Q: What does PBEsol give for MnFe5 (space group P2/m, No. 10) (+0.5% (010) biaxial strain)?
A: The volume per atom is 10.8 Å3/atom.

Task: estimate the HSE06@PBE result for farringtonite Mg3P2O8.
Answer: theoretical electronic band gap 6.92 eV

Q: What does SevenNet-0 (machine-learned potential) give for ZrZn3 (space group Pm-3m)?
A: The Voigt–Reuss–Hill shear modulus is 37.44 GPa, the E_Hill is 100.3 GPa, the stiffness matrix element C11 is 138.6 GPa, the stiffness matrix element C12 is 87.32 GPa, the stiffness matrix element C44 is 48.28 GPa and the isotropic Poisson ratio (VRH) is 0.340.

Task: estimate the PET-OMat-S (machine-learned potential) result for Sr2TiHfO6 (space group P4/mmm, No. 123) (under 3 GPa).
Answer: volume per atom 13.0 Å3/atom